anatase (titanium dioxide), sheared by +2.25% between the [001] and [110] axes by PBEsol → electron band mass 0.56 m0 [observed: unstrained TiO2 (anatase, I41/amd): electron mass 1 m_e (approximate)]
CsRbLi$_{2}$Br$_{4}$ (Imm2, no. 44), sheared by +3.6% between the [100] and [010] axes by optPBE-vdW → electron band mass 0.38 m0
LaYAl$_{2}$O$_{6}$ (Imm2, no. 44) by PBEsol → electron band mass 0.78 m0
K4Au2PBi (Amm2), -1% uniaxial strain along [100] by LMBJ → electron band mass 0.43 m0
beta-lead(II) oxide (Pbcm, no. 57), +1.2% equibiaxial strain in (100) by rev-vdW-DF2 → electron band mass 0.33 m0
Mg$_{2}$Al$_{2}$Se$_{5}$ (P$\bar{3}$m1, no. 164), at p = 1 GPa by r²SCAN+D3(BJ) (remark: doubtful) → electron band mass 0.21 m0
ZnSnS3 (R-3) by LDA → electron band mass 0.12 m0
MgSc$_{2}$ZrO$_{6}$ (R3, no. 146) by PBEsol (remark: doubtful: two programs disagree under PBEsol) → electron band mass 2.06 m0
Al6GaP4As3 (R3m), +1.6% biaxial strain in the (0001) plane, other dimensions held by r²SCAN → electron band mass 0.35 m0
Cd2HgZnS4 (Pm), -1.5% biaxial strain in the (001) plane by PBEsol → electron band mass 0.10 m0
C4H6N4O3S2 (P-1) by r²SCAN+D3(BJ) → electron band mass 2.93 m0
C$_{2}$N$_{4}$O$_{4}$S$_{3}$ (C2/c, no. 15), at p = 1.5 GPa by LDA → electron band mass 2.04 m0